Computed values

- BiPb7Pd8CoZr8 (No. 160), (11-20)-oriented surface: r²SCAN surface energy 1.39 J/m2
- Fe3GdB2 (No. 191), (10-11)-oriented surface: r²SCAN surface energy 2.03 J/m2
- rutile RuO2, (210)-oriented surface: r²SCAN surface energy 1.60 J/m2
- NiCu2Cl6 (No. 12), (20-1)-oriented surface: r²SCAN+U surface energy 0.09 J/m2
- Cs4Sb2IBrCl10 (P4mm), (110) surface: r²SCAN surface energy 0.17 J/m2
- Mo2OF4 (Cc), (310) surface: r²SCAN+U (remark: may be polar) surface energy 0.98 J/m2
- Mn2Fe3Al3 (Immm), (001) surface: r²SCAN surface energy 1.90 J/m2
- InTiCo2 (No. 194), (10-13)-oriented surface: r²SCAN surface energy 1.73 J/m2